Computed values

Q: What does PBEsol give for Zr on the Hf site in orthorhombic HfTiN (#65) (site fraction 1/8)?
A: The substitution energy is 0.07 eV.

Q: What does PET-OMat-S (machine-learned potential) give for Cd4Se3S (Cm)?
A: The volume is 28.9 Å³ per atom.

Q: What does EAM (force field) give for the (110) surface of NiAg (Pm-3m) (8.5 Å film)?
A: The surface energy is 1.06 J/m².

Task: estimate the r2SCAN result for tetragonal FeCo3PtNi3 (#115).
Answer: density of states within about 0.4 eV of the Fermi level 0.785 states/eV per atom, spin polarisation near the Fermi level -65.32 % and largest spin moment on one atom 2.987 μB

Q: What does WC give for cubic tantalum carbide(110) (#216) (thickness t = 10.2 Å)?
A: The work function is 3.90 eV.
Experiment gives TaC (Fm-3m) a work function of 3.8 eV.

Task: estimate the PBE result for the (100) surface of Si2CGe (Pmn21) (12.4 Å film).
Answer: computed smallest direct gap 0.404 eV

Task: estimate the MACE-MPA-0 (machine-learned potential) result for neutral Cu at an interstitial site in rhombohedral InGa2Al2N5 (#160) (relative to the pure elements, supercell of 30 atoms).
Answer: defect formation energy 3.68 eV

Task: estimate the HSE06@PBE result for S on the O site (next to 4 Zn) in hexagonal CdZn2O3 (#186) (site fraction 1/18).
Answer: computed widest gap near the Fermi level 1.587 eV and computed gap between filled and empty levels 1.587 eV

Q: What does PBE+D3(BJ) give for triclinic La8O4SeS7 (#1) (remark: doubtful: it includes the strain energy of another functional's geometry)?
A: The energy of formation is -2.85 eV per atom.

Q: What does PET-OMat-S (machine-learned potential) give for neutral Li at an interstitial site in M'-yttrium tantalate (#13) (relative to the pure elements, supercell of 24 atoms)?
A: The defect formation energy is 0.30 eV.

Task: estimate the PBE result for the (010) surface of Sc2TiSiO7 (Cm) (4.3 Å film).
Answer: ionization potential 5.30 eV

Q: What does PBEsol give for a neutral H-site vacancy (4-fold site) in rhombohedral TiNbH4 (#166) (simulation box of 24 atoms)?
A: The density of states within about 0.4 eV of the Fermi level is 0.420 states/eV per atom.